Ba3Y2O6 (I4/mmm, tetragonal) | the study of doping limits (r²SCAN, against HSE06's band edges) | n-type doping limit (E_CBM − E_F): 0.42 eV | p-type pinning energy relative to the VBM: 0.80 eV
V3O5 (P2/c) | r²SCAN+U+rVV10 | ΔH_f: -2.53 eV per atom; vs experimental value: formation enthalpy -1933 kJ/mol (298 K)